Computed values

amorphous In-Ga-Zn-O (In:Ga:Zn = 1:4:1), O atom (bonded to 3 Ga; 2.76 Å from the defect) at an O vacancy holding one H (charge -1; as H on metal; the missing O was bonded to 1 In, 1 Ga and 1 Zn; nearest metals Ga at 1.7 Å, In at 2.0 Å, Zn at 2.2 Å, Ga at 3.2 Å and Ga at 3.7 Å) | HSE06 on r2SCAN geometries (remark: such values missed their lab check; a learned potential made the glass; metals trap two of the electrons, and in HSE06 such forms are almost never as stable as charge +1) | nuclear quadrupole coupling constant C_Q of ¹⁷O 6.27 MHz
amorphous ternary oxide containing gallium and zinc in a mole ratio of 2 to 1, O atom (bonded to 1 Ga and 2 Zn; 2.78 Å from the defect) at an O vacancy (charge +2; the missing O was bonded to 2 Ga and 1 Zn; nearest metals Zn at 2.2 Å, Ga at 2.7 Å, Ga at 3.3 Å, Ga at 3.5 Å and Zn at 3.5 Å) | HSE06 on r2SCAN geometries (remark: such values missed their lab check; a learned potential made the glass) | nuclear quadrupole coupling constant C_Q of ¹⁷O 5.23 MHz
amorphous ternary oxide containing gallium and zinc in a mole ratio of 1 to 1, O atom (bonded to 1 Ga and 2 Zn; 2.89 Å from the defect) at an O vacancy with one H 2.5 Å away (charge -1; as H on metal; the missing O was bonded to 1 Ga and 2 Zn; the metals nearest to the vacant site are Ga at 1.6 Å, Zn at 1.7 Å, Zn at 2.2 Å, Ga at 2.9 Å and Ga at 3.3 Å) | HSE06 on r2SCAN geometries (remark: such values missed their lab check; a learned potential made the glass; metals trap two of the electrons; the sign means little, as η is near 1) | nuclear quadrupole coupling constant C_Q of ¹⁷O 5.39 MHz
amorphous ternary oxide containing indium and gallium in a mole ratio of 1 to 2, O atom (bonded to 2 In and 2 Ga; 3.51 Å from the defect) at an O vacancy (charge +2; the missing O was bonded to 3 In and 1 Ga; nearest metals In at 2.3 Å, In at 2.3 Å, Ga at 2.5 Å, In at 2.9 Å and Ga at 3.6 Å) | LAK on r2SCAN geometries (remark: such values missed their lab check; a learned potential made the glass; includes a lasting rearrangement of the glass) | nuclear quadrupole coupling constant C_Q of ¹⁷O 4.62 MHz
amorphous In-Ga-Zn-O (In:Ga:Zn = 3:2:1), O atom (bonded to 3 In and 1 Ga; 3.03 Å from the defect) at an O vacancy (charge 0; the missing O was bonded to 3 In and 1 Ga; nearest metals In at 1.9 Å, In at 2.1 Å, In at 2.4 Å, Ga at 2.4 Å and Ga at 3.7 Å) | r²SCAN (remark: such values missed their lab check; a learned potential made the glass; it may ionize in a larger cell) | nuclear quadrupole coupling constant C_Q of ¹⁷O -2.01 MHz | asymmetry parameter of the nuclear quadrupole interaction 0.54
amorphous In-Zn oxide (In:Zn = 2:1), O atom (bonded to 3 In and 1 Zn; 2.42 Å from the defect) at an O vacancy with one H 4.4 Å away (charge -1; as H on metal; the missing O was bonded to 2 In and 2 Zn; the metals nearest to the vacant site are In at 1.8 Å, In at 2.0 Å, Zn at 2.2 Å, Zn at 3.2 Å and In at 3.5 Å) | LAK on r2SCAN geometries (remark: such values missed their lab check; a learned potential made the glass; the structure isn't a minimum in HSE06; it may ionize in a larger cell; metals trap two of the electrons, and in HSE06 such forms are almost never as stable as charge +1) | nuclear quadrupole coupling constant C_Q of ¹⁷O 3.86 MHz
amorphous ternary oxide containing gallium and zinc in a mole ratio of 5 to 1, O atom (bonded to 2 Ga and 1 Zn; to 3 Ga and 1 Zn without the defect; 3.80 Å from the defect) at an O vacancy holding two H (charge 0; as two H on metals; the missing O was bonded to 3 Ga; nearest metals Ga at 1.9 Å, Ga at 2.1 Å, Ga at 2.6 Å, Ga at 3.0 Å and Ga at 3.4 Å) | r²SCAN (remark: such values missed their lab check; a learned potential made the glass) | nuclear quadrupole coupling constant C_Q of ¹⁷O -2.80 MHz | asymmetry parameter of the nuclear quadrupole interaction 0.69
amorphous ternary oxide containing indium and gallium in a mole ratio of 2 to 1, O atom (bonded to 3 In; 3.48 Å from the defect) at an O vacancy holding one H (charge -1; as H on metal; the missing O was bonded to 2 In and 1 Ga; nearest metals Ga at 1.9 Å, In at 2.2 Å, In at 2.3 Å, In at 3.0 Å and In at 3.6 Å) | HSE06 on r2SCAN geometries (remark: such values missed their lab check; a learned potential made the glass; it may ionize in a larger cell; metals trap two of the electrons, and in HSE06 such forms are almost never as stable as charge +1; includes a lasting rearrangement of the glass) | nuclear quadrupole coupling constant C_Q of ¹⁷O 4.26 MHz
In2O3 (amorphous), O atom (bonded to 4 In at 2.13 to 2.24 Å), defect-free, quenched sample 6 | LAK on r2SCAN geometries (remark: such values missed their lab check; a learned potential made the glass) | nuclear quadrupole coupling constant C_Q of ¹⁷O -2.92 MHz
amorphous ternary oxide containing gallium and zinc in a mole ratio of 1 to 2, O atom (bonded to 4 Zn; 2.97 Å from the defect) at an O vacancy with one H 2.8 Å away (charge -1; as H on metal; the missing O was bonded to 3 Ga; the metals nearest to the vacant site are Ga at 1.5 Å, Ga at 1.6 Å, Ga at 2.5 Å, Zn at 3.3 Å and Zn at 3.7 Å) | r²SCAN (remark: such values missed their lab check; a learned potential made the glass; metals trap two of the electrons, and in HSE06 such forms are almost never as stable as charge +1) | nuclear quadrupole coupling constant C_Q of ¹⁷O -1.82 MHz | asymmetry parameter of the nuclear quadrupole interaction 0.66
amorphous ternary oxide containing indium and zinc in a mole ratio of 5 to 1, O atom (bonded to 3 In and 1 Zn at 2.01 to 2.24 Å), defect-free, quenched sample 4 | r2SCAN with semicore states (remark: such values missed their lab check; a learned potential made the glass) | nuclear quadrupole coupling constant C_Q of ¹⁷O 2.55 MHz
amorphous ternary oxide containing gallium and zinc in a mole ratio of 1 to 5, O atom (bonded to 4 Zn; 2.72 Å from the defect) at interstitial H (charge -1; as H on metal; nearest metals Zn at 1.6 Å, Zn at 1.8 Å, Zn at 3.0 Å, Zn at 3.0 Å and Zn at 3.2 Å) | r²SCAN (remark: such values missed their lab check; a learned potential made the glass; usually not the lowest form at this charge) | nuclear quadrupole coupling constant C_Q of ¹⁷O 1.62 MHz | asymmetry parameter of the nuclear quadrupole interaction 0.58
amorphous ternary oxide containing indium and gallium in a mole ratio of 1 to 1, O atom (bonded to 1 In and 2 Ga; 2.91 Å from the defect) at an O vacancy holding two H (charge +2; as one H on metal and a hydroxyl; the missing O was bonded to 3 Ga; nearest metals Ga at 1.9 Å, Ga at 2.0 Å, Ga at 2.4 Å, In at 3.3 Å and Ga at 3.3 Å) | r²SCAN (remark: such values missed their lab check; a learned potential made the glass) | nuclear quadrupole coupling constant C_Q of ¹⁷O 5.88 MHz | asymmetry parameter of the nuclear quadrupole interaction 0.77
amorphous In-Ga oxide (In:Ga = 3:1), O atom (bonded to 3 In and 1 Ga; 3.84 Å from the defect) at interstitial H (charge -1; as H on metal; nearest metals In at 1.8 Å, Ga at 2.1 Å, In at 2.7 Å, In at 2.9 Å and In at 3.3 Å) | LAK on r2SCAN geometries (remark: such values missed their lab check; a learned potential made the glass; usually not the lowest form at this charge) | nuclear quadrupole coupling constant C_Q of ¹⁷O 4.31 MHz
InGaZnO4 (amorphous), O atom (bonded to 2 In, 1 Ga and 1 Zn; 2.77 Å from the defect) at an O vacancy with one H 2.2 Å away (charge -1; as H on metal; the missing O was bonded to 1 In, 1 Ga and 1 Zn; the metals nearest to the vacant site are In at 1.6 Å, Ga at 1.7 Å, Zn at 2.5 Å, Zn at 2.7 Å and Ga at 3.7 Å) | r²SCAN (remark: such values missed their lab check; a learned potential made the glass; metals trap two of the electrons, and in HSE06 such forms are almost never as stable as charge +1) | nuclear quadrupole coupling constant C_Q of ¹⁷O -3.08 MHz | asymmetry parameter of the nuclear quadrupole interaction 0.26
amorphous ternary oxide containing indium and gallium in a mole ratio of 1 to 5, O atom (bonded to 1 In and 2 Ga; 3.18 Å from the defect) at an O vacancy (charge 0; the missing O was bonded to 1 In and 2 Ga; nearest metals Ga at 1.4 Å, In at 2.0 Å, Ga at 2.7 Å, Ga at 2.9 Å and Ga at 3.3 Å) | r²SCAN (remark: such values missed their lab check; a learned potential made the glass) | nuclear quadrupole coupling constant C_Q of ¹⁷O 6.03 MHz | asymmetry parameter of the nuclear quadrupole interaction 0.47
amorphous In-Ga-Zn-O (In:Ga:Zn = 2:1:2), O atom (bonded to 1 In, 1 Ga and 1 Zn; 3.14 Å from the defect) at interstitial H (charge -1; as H on metal; nearest metals In at 1.8 Å, In at 2.2 Å, Ga at 2.7 Å, Zn at 2.8 Å and Ga at 2.9 Å) | r²SCAN (remark: such values missed their lab check; a learned potential made the glass; usually not the lowest form at this charge) | nuclear quadrupole coupling constant C_Q of ¹⁷O 4.16 MHz | asymmetry parameter of the nuclear quadrupole interaction 0.51
amorphous In-Ga-Zn-O (In:Ga:Zn = 3:1:1), O atom (bonded to 3 In and 1 Zn at 1.93 to 2.22 Å), defect-free, quenched sample 5 | LAK on r2SCAN geometries (remark: such values missed their lab check; a learned potential made the glass) | nuclear quadrupole coupling constant C_Q of ¹⁷O -2.00 MHz
amorphous In-Ga-Zn-O (In:Ga:Zn = 2:1:3), O atom (bonded to 1 In, 1 Ga and 2 Zn; 3.90 Å from the defect) at interstitial H (charge +1; as a hydroxyl; nearest metals In at 2.5 Å, In at 2.6 Å, Ga at 2.6 Å, Zn at 2.7 Å and In at 2.7 Å) | LAK on r2SCAN geometries (remark: such values missed their lab check; a learned potential made the glass) | nuclear quadrupole coupling constant C_Q of ¹⁷O -2.30 MHz
Ga2O3 (amorphous), O atom (bonded to 3 Ga; 3.38 Å from the defect) at an O vacancy holding two H (charge 0; as two H on metals; the missing O was bonded to 3 Ga; nearest metals Ga at 1.6 Å, Ga at 2.0 Å, Ga at 2.1 Å, Ga at 3.0 Å and Ga at 3.6 Å) | r²SCAN (remark: such values missed their lab check; a learned potential made the glass) | nuclear quadrupole coupling constant C_Q of ¹⁷O 5.72 MHz | asymmetry parameter of the nuclear quadrupole interaction 0.48
amorphous In-Ga-Zn-O (In:Ga:Zn = 5:1:6), O atom (bonded to 4 In; 2.49 Å from the defect) at interstitial H (charge +1; as a hydroxyl; nearest metals In at 2.6 Å, In at 2.6 Å, Zn at 2.7 Å, Zn at 2.7 Å and In at 3.0 Å) | r²SCAN (remark: such values missed their lab check; a learned potential made the glass) | nuclear quadrupole coupling constant C_Q of ¹⁷O -1.50 MHz | asymmetry parameter of the nuclear quadrupole interaction 0.29
amorphous In-Ga-Zn-O (In:Ga:Zn = 2:3:1), O atom (bonded to 1 In and 3 Ga at 1.89 to 2.47 Å), defect-free, quenched sample 3 | LAK on r2SCAN geometries (remark: such values missed their lab check; a learned potential made the glass) | nuclear quadrupole coupling constant C_Q of ¹⁷O -2.26 MHz